Computed values

Crystal, Symmetry, Case, Functional, Remark, Result
tetragonal MoSi2, No. 139, interstitial Au diffusion, RPBE on r²SCAN geometries, not checked against measurements, "in-plane migration barrier, (001) plane 1.34 eV; upper bound on the migration barrier for three-dimensional diffusion 3.30 eV"
orthorhombic Al2Ti, No. 65, "Ti on Al's site paired with one Al vacancy, a < b setting", PBEsol, the same calculation in r2SCAN missed its lab check on diffusion in compounds, "migration barrier along the a axis 1.25 eV; Qa (E_f + Em), stoichiometric crystal at 300 °C 3.98 eV; migration energy along a, referenced to the lowest-energy metastable state on the migration path 1.11 eV; migration energy along the b axis 1.78 eV; total diffusion barrier along the b axis including defect formation, at stoichiometry and 300 °C 4.51 eV; migration energy along b, referenced to the lowest-energy metastable state on the migration path 1.44 eV"